Calculated properties

- KTl$_2$Br$_3$ (Immm, No. 71): r2SCAN+SOC (remark: doubtful) effective mass of electrons 0.67 mₑ